First-principles data

wz-Al0.75Sc0.25N with a cation-site B concentration of 4.17%, unstressed, disorder represented by a single Al34Sc12B2N48 quasirandom cell; DFT (r2SCAN) (remark: the same calculation in r2SCAN+rVV10 missed its lab check); thickness coupling coefficient kt² 13.8 %
wurtzite-structure ZnO with 2.08% cation-site occupancy by hafnium and 2.08% charge-compensating metal-site vacancies, unstressed, disorder represented by a single Zn46HfO48 quasirandom cell; DFT (LDA) (remark: not checked against measurements); thickness coupling coefficient kt² 10.5 %
wz-AlN with a cation-site La concentration of 33.3%, film orientation (0001), 0% biaxial strain, Al32La16N48 simulation cell, one quasi-random structure; DFT (LDA) (remark: the same calculation in r2SCAN+rVV10 missed its lab check); thickness coupling coefficient kt² 4.6 %
wurtzite-structure Al0.67Sc0.33N containing 2.08 at.% calcium and 2.08 at.% titanium relative to total cations, unstressed, disorder represented by a single Al30Sc16TiCaN48 quasirandom cell; DFT (r2SCAN) (remark: the same calculation in r2SCAN+rVV10 missed its lab check); thickness coupling coefficient kt² 20.9 %
wurtzite AlN with Sc on 16.7% of the cation sites, (0001) film at 0% biaxial strain, one quasi-random Al40Sc8N48 cell; DFT (LDA) (remark: the same calculation in r2SCAN+rVV10 missed its lab check); thickness coupling coefficient kt² 14.9 %
wz-AlN with a cation-site Y concentration of 16.7%, film orientation (0001), -2% biaxial strain, Al40Y8N48 simulation cell, one quasi-random structure; DFT (LDA) (remark: the same calculation in r2SCAN+rVV10 missed its lab check); thickness coupling coefficient kt² 6.7 %
wurtzite GaN with Be on 8.33% of the cation sites and Ge on 8.33% of the cation sites, stress-free, one quasi-random Ga40Be4Ge4N48 cell; r2SCAN+rVV10 (remark: not checked against measurements); thickness coupling coefficient kt² 1.2 %
wurtzite-structure ZnO containing 8.33 at.% lithium and 8.33 at.% scandium relative to total cations, unstressed, disorder represented by a single Zn40Li4Sc4O48 quasirandom cell; DFT (r2SCAN) (remark: not checked against measurements); thickness coupling coefficient kt² 9.6 %